Computed values

At the hybrid DFT (HSE06) level, Mg2TeSe in R3m shows a calculated minimum vertical gap between the valence and conduction bands of 2.61 eV and a calculated band gap including spin-orbit coupling of 2.32 eV.
When Fe2O3 (hematite, R-3c) is measured, the shear modulus is 91 GPa (298 K) and the Young's modulus is 200 GPa (approximate). According to DFT (r2SCAN), β-ferric oxide has a G of 77 GPa and a Young's modulus of 204 GPa.